DFT results

Task: estimate the r²SCAN result for Ir3LaP (I4mm).
Answer: bulk elastic modulus 207 GPa

Q: What does r²SCAN give for CeTlP2S6 (P2_1/c)?
A: The bulk elastic modulus is 27 GPa.

Q: What does r²SCAN give for WSb2S (C2/m)?
A: The bulk elastic modulus is 55 GPa.

Q: What does r²SCAN give for GaCu2GdSr2O7 (Ima2)?
A: The bulk elastic modulus is 127 GPa.

Q: What does r²SCAN give for Ga2ZnAg4Mg2 (C2/m)?
A: The bulk elastic modulus is 78 GPa.

Q: What does r²SCAN give for FeTa6As2 (P-62m)?
A: The bulk elastic modulus is 217 GPa.

Q: What does r²SCAN give for La2Au4Ga3Al (P-4m2)?
A: The bulk elastic modulus is 103 GPa.

Q: What does r²SCAN give for SnIn2Pt2RhY3 (Amm2)?
A: The bulk elastic modulus is 111 GPa.

Task: estimate the r²SCAN result for MnMgCa2Se4 (P2/m).
Answer: bulk elastic modulus 60 GPa

Q: What does r²SCAN give for TiZr2Ge2 (P4/mbm)?
A: The bulk elastic modulus is 134 GPa.

Q: What does r²SCAN give for Tb2Pd2Sn (P4/mbm)?
A: The bulk elastic modulus is 97 GPa.

Q: What does r²SCAN give for ZnCaO2 (Pna2_1)?
A: The bulk elastic modulus is 87 GPa.

Q: What does r²SCAN give for TiTaPd2 (P4/mmm)?
A: The bulk elastic modulus is 193 GPa.

Q: What does r²SCAN give for PdRhCa2 (P4/mmm)?
A: The bulk elastic modulus is 69 GPa.

Q: What does r²SCAN give for Pt7MnGe2 (I4/mmm)?
A: The bulk elastic modulus is 207 GPa.

Task: estimate the r2SCAN+U result for Gd2Ni2O5 (P4/mmm).
Answer: bulk elastic modulus 149 GPa

Q: What does r²SCAN give for PdVNb6 (I4/mmm)?
A: The bulk elastic modulus is 173 GPa.

Task: estimate the r²SCAN result for PdNi2V (I4/mmm).
Answer: bulk elastic modulus 214 GPa

Q: What does r²SCAN give for Sc10Sn3Te3 (P-62m)?
A: The bulk elastic modulus is 74 GPa.

Q: What does r²SCAN give for Sc3Sb2Se (Immm)?
A: The bulk elastic modulus is 74 GPa.

Q: What does r2SCAN+U give for cubic RbNiF3 (Pm-3m)?
A: The bulk elastic modulus is 85 GPa.

Task: estimate the r²SCAN result for Pd2Au3In3 (P-62m).
Answer: bulk elastic modulus 119 GPa

Task: estimate the r²SCAN result for Mo7W5 (C2/m).
Answer: bulk elastic modulus 292 GPa

Task: estimate the r²SCAN result for KN3O4 (P2_1/c).
Answer: bulk elastic modulus 19 GPa

Q: What does r²SCAN give for In4Pd2Ir (I4/mmm)?
A: The bulk elastic modulus is 129 GPa.

Task: estimate the r²SCAN result for Al2Ni2Y (I4/mmm).
Answer: bulk elastic modulus 118 GPa

Task: estimate the r²SCAN result for Ti3Se4 (P6_3/m).
Answer: bulk elastic modulus 56 GPa

Q: What does r²SCAN give for CuPdCoTi (P4mm)?
A: The bulk elastic modulus is 167 GPa.

Task: estimate the r²SCAN result for GaIrRhCa2 (Imm2).
Answer: bulk elastic modulus 93 GPa

Q: What does r²SCAN give for ZnMgO2 (Pmc2_1)?
A: The bulk elastic modulus is 137 GPa.

Q: What does r²SCAN give for ZnPdTi2 (I4/mmm)?
A: The bulk elastic modulus is 134 GPa.

Q: What does r2SCAN+rVV10 give for SrLa2GeN (P4/mmm)?
A: The bulk elastic modulus is 70 GPa.